First-principles data

reaction Ru(acac)2(CO)2* → Ru(acac)(CO)2* + acac* on Ru(0001) precovered with 5.7 NH per nm², 1.59 nm² cell, acac: acetylacetonate; optB88-vdW//rev-vdW-DF2 (remark: the same calculation in rev-vdW-DF2 missed its lab check on clean surfaces' barriers; DFT didn't follow the whole path); activation barrier from the adsorbed reactant: 0.70 eV
decomposition of surface-bound CH2CC to surface-bound CHCC and hydrogen adatom on Mo(111); optB88-vdW//rev-vdW-DF2 (remark: the same calculation in rev-vdW-DF2 missed its lab check); activation barrier from the adsorbed reactant: 0.78 eV